Within rev-vdW-DF2, In5GaSe6 (No. 8) is found to have a formation energy from the elements of -0.5 eV per atom.
Within PBEsol, BeCd4Te5 (I-4) is found to have a formation energy from the elements of -0.4 eV per atom.
Pt5Au (No. 189) was studied in optB88-vdW, where its formation energy from the elements equals 0.1 eV per atom.
Pd9AuSn2 (No. 123) was studied in HSE06, where its formation energy from the elements equals -0.5 eV per atom.
ordered MgS0.25Se0.25Te0.5 (No. 12) was studied in PBEsol, where its formation energy from the elements equals -1.0 eV per atom.
Within r2SCAN, ordered LiCNSe0.5S0.5 (No. 1) (P1 ordering, 67% unlike pairs) (remark: doubtful: the cell isn't fully relaxed) is found to have a formation energy from the elements of -0.4 eV per atom.
Within SevenNet-0 (machine-learned potential), Ti3Ir (No. 71) is found to have a formation energy from the elements of -0.6 eV per atom.
Within MS2, TiPt (No. 129) (remark: doubtful: it includes the strain energy of another functional's geometry) is found to have a formation energy from the elements of -0.8 eV per atom.
Within r2SCAN+D3(BJ), ZnTeSe2 (No. 12) is found to have a formation energy from the elements of -0.2 eV per atom.
LaLu5N6 (C2/m) was studied in SevenNet-l3i5 (machine-learned potential), where its formation energy from the elements equals -1.8 eV per atom.
Within r2SCAN, InSe (No. 139) is found to have a formation energy from the elements of -0.6 eV per atom. Experiment gives InSe (rhombohedral, R3m) a formation enthalpy of -118 kJ/mol (298 K).
Within LDA, In5GaP6 (No. 156) (remark: doubtful: it includes the strain energy of another functional's geometry) is found to have a formation energy from the elements of -0.2 eV per atom.
Within BEEF-vdW, ordered In0.625Al0.375As0.5Sb0.5 (No. 160) is found to have a formation energy from the elements of -0.2 eV per atom.
Within PBEsol, LaY2Co4Sn2 (C2/m) is found to have a formation energy from the elements of -0.4 eV per atom.
Within vdW-DF2, BiSb3P4Te4 (No. 1) (remark: doubtful: it relaxed to a cell whose proportions differ from the given one's by over 8%) is found to have a formation energy from the elements of 0.1 eV per atom.
Within PBEsol, ordered Zn0.2Hg0.8S0.4Se0.6 (No. 119) is found to have a formation energy from the elements of -0.3 eV per atom.
InGaCdO4 (R3m) was studied in r2SCAN, where its formation energy from the elements equals -1.7 eV per atom.
Within AM05, Cu6Pb (No. 166) (remark: doubtful: it includes the strain energy of another functional's geometry) is found to have a formation energy from the elements of 0.2 eV per atom.
Ag8Fe (I4/mmm) was studied in SevenNet-l3i5 (machine-learned potential) (remark: not the ground state), where its formation energy from the elements equals 0.1 eV per atom.
Within PBEsol, Pb5Sn2Se7 (No. 71) (Immm ordering, 43% unlike pairs) is found to have a formation energy from the elements of -0.5 eV per atom.
Within HSE06, Ba2ScAgO4 (No. 123) is found to have a formation energy from the elements of -2.6 eV per atom.
Ge4Si7C (No. 6) was studied in PBEsol, where its formation energy from the elements equals 0.2 eV per atom.
ordered TiV2Mo0.5W0.5Si2 (No. 8) was studied in PBEsol, where its formation energy from the elements equals -0.3 eV per atom.
Within PBEsol, CoPdNiSi6 (No. 156) is found to have a formation energy from the elements of -0.4 eV per atom.
Within WC, Sc6Sb4SeS (C2) (remark: doubtful: it includes the strain energy of another functional's geometry) is found to have a formation energy from the elements of -1.3 eV per atom.
Bi2SbSe4 (No. 74) was studied in LDA, where its formation energy from the elements equals -0.2 eV per atom.
Within SevenNet-l3i5 (machine-learned potential), CaCoIn2 (No. 63) is found to have a formation energy from the elements of -0.2 eV per atom.
Fe3CoSi4 (No. 146) was studied in OFR2 (remark: doubtful: it includes the strain energy of another functional's geometry), where its formation energy from the elements equals -0.5 eV per atom.
TeS2 (P63/mmc) was studied in r2SCAN+D3(BJ), where its formation energy from the elements equals 0.3 eV per atom.
SrSnSe2 (No. 123) was studied in MACE-MPA-0 (machine-learned potential), where its formation energy from the elements equals -1.2 eV per atom.
Within MS-PBEl, Ni9InSn2 (P4/mmm) (remark: doubtful) is found to have a formation energy from the elements of -0.1 eV per atom.
Within r2SCAN, Nb3Au2 (No. 139) is found to have a formation energy from the elements of -0.2 eV per atom.